Task: estimate the HSE06 + transition-state theory with a kT/h prefactor result for a near-interface C dangling bond backed by three Si, SiO2 on the polar faces of 4H-SiC, model 3 (0.8 Å into the 4H-SiC from interface 2, the C face, (000-1), of 4H-SiC against SiO2, total charge 0, reaction: C-H → bare C + H on a nearby anion) (remark: one path at one site in one model; this method missed its lab check).
Answer: common logarithm of the forward rate coefficient in s⁻¹, with zero-point correction, at 125 °C -24.9 and common logarithm of the forward rate coefficient in s⁻¹, with zero-point correction, at 400 °C -9.2

Q: What does RPBE + transition-state theory with a kT/h prefactor give for a regular Si-O bond near the interface of HfO2 on Si(001) (0.4 Å into the Si from interface 1, the upper (001) face of Si against HfO2, total charge 0, reaction: Si-O + H2O → Si-OH + H-O) (remark: one path at one site in one model; the bonds that change differ from those named; not checked against measurements)?
A: The common logarithm of the forward rate coefficient in s⁻¹, with zero-point correction, at 125 °C is -3.7, the common logarithm of the forward rate coefficient in s⁻¹, with zero-point correction, at 400 °C is 3.3, the common logarithm of the zero-point-corrected back-reaction rate in s⁻¹ at 125 °C is 3.1 and the common logarithm of the zero-point-corrected back-reaction rate in s⁻¹ at 400 °C is 7.4.

Q: What does HSE06 + transition-state theory with a kT/h prefactor give for Ge_2O≡Ge dangling bond near the Ge(001)/HfO2 interface (0.4 Å into the Ge from interface 2, the lower (001) face of Ge against HfO2, total charge 0, reaction: Ge-H → H in one of that atom's back bonds) (remark: one path at one site in one model; not checked against measurements)?
A: The common logarithm of the forward rate coefficient in s⁻¹, with zero-point correction, at 125 °C is -5.4, the common logarithm of the forward rate coefficient in s⁻¹, with zero-point correction, at 400 °C is 2.3, the common logarithm of the zero-point-corrected back-reaction rate in s⁻¹ at 125 °C is 5.9 and the common logarithm of the zero-point-corrected back-reaction rate in s⁻¹ at 400 °C is 9.0.

Q: What does HISS + transition-state theory with a kT/h prefactor give for vacant O site near the boundary between non-crystalline Al2O3 and non-crystalline SiO2 (2.6 Å into the amorphous Al2O3 from interface 1, total charge 0, reaction: the O vacancy + H2 → 2 H on its cations) (remark: one path at one site in one model; not checked against measurements)?
A: The common logarithm of the forward rate coefficient in s⁻¹, with zero-point correction, at 125 °C is 8.4, the common logarithm of the forward rate coefficient in s⁻¹, with zero-point correction, at 400 °C is 10.5, the common logarithm of the zero-point-corrected back-reaction rate in s⁻¹ at 125 °C is -20.1 and the common logarithm of the zero-point-corrected back-reaction rate in s⁻¹ at 400 °C is -6.4.

Q: What does HSE06 + transition-state theory with a kT/h prefactor give for a near-interface Ga dangling bond backed by three N, SiO2 on the polar faces of Al0.25Ga0.75N (0.6 Å into the Al0.25Ga0.75N from interface 1, the metal face, (0001), of Al0.25Ga0.75N against SiO2, total charge 0, reaction: among the atoms of Ga-H + NH3, a step that breaks Ga-H, Ga-O and N-H and forms Al-N, Al-H, Ga-O and H-H) (remark: one path at one site in one model; a more direct path may be much lower; the H2 is bound to the site; not checked against measurements)?
A: The common logarithm of the forward rate coefficient in s⁻¹, with zero-point correction, at 125 °C is -10.7, the common logarithm of the forward rate coefficient in s⁻¹, with zero-point correction, at 400 °C is -0.8, the common logarithm of the zero-point-corrected back-reaction rate in s⁻¹ at 125 °C is 3.1 and the common logarithm of the zero-point-corrected back-reaction rate in s⁻¹ at 400 °C is 7.3.

Q: What does HISS + transition-state theory with a kT/h prefactor give for an N dangling bond (backed by three Ga) near the interface of HfO2 on GaN(0001) (1.2 Å into the GaN from interface 2, the N face, (000-1), of GaN against HfO2, total charge 0, reaction: N-H → bare N + H on a nearby anion) (remark: one path at one site in one model; not checked against measurements)?
A: The common logarithm of the forward rate coefficient in s⁻¹, with zero-point correction, at 125 °C is -13.9, the common logarithm of the forward rate coefficient in s⁻¹, with zero-point correction, at 400 °C is -2.7, the common logarithm of the zero-point-corrected back-reaction rate in s⁻¹ at 125 °C is 6.8 and the common logarithm of the zero-point-corrected back-reaction rate in s⁻¹ at 400 °C is 9.5.

Task: estimate the RPBE + transition-state theory with a kT/h prefactor result for a threefold-coordinated Ge atom with three O neighbors and a dangling bond in the vicinity of the nitrided-GeO2/Ge(001) interface (5.1 Å into the amorphous GeO2 from interface 1, total charge 0, reaction: Ge• + HF → Ge-F + H) (remark: one path at one site in one model; the released atom ends up bonded, not free; not checked against measurements).
Answer: common logarithm of the forward rate coefficient in s⁻¹, with zero-point correction, at 125 °C -6.1, common logarithm of the forward rate coefficient in s⁻¹, with zero-point correction, at 400 °C 1.9, common logarithm of the zero-point-corrected back-reaction rate in s⁻¹ at 125 °C -5.9 and common logarithm of the zero-point-corrected back-reaction rate in s⁻¹ at 400 °C 2.0

Task: estimate the HSE06 + transition-state theory with a kT/h prefactor result for a Ge dangling bond (backed by two Si and one Ge) near the interface of SiO2 on relaxed Si0.5Ge0.5(001) (0.9 Å into the Si0.5Ge0.5 from interface 1, total charge 0, reaction: Ge-H + H′2 → Ge-H′ + HH′) (remark: one path at one site in one model; HSE06 and r2SCAN have different tops; this method missed its lab check).
Answer: common logarithm of the forward rate coefficient in s⁻¹, with zero-point correction, at 125 °C -22.4, common logarithm of the forward rate coefficient in s⁻¹, with zero-point correction, at 400 °C -7.7, common logarithm of the zero-point-corrected back-reaction rate in s⁻¹ at 125 °C -22.4 and common logarithm of the zero-point-corrected back-reaction rate in s⁻¹ at 400 °C -7.7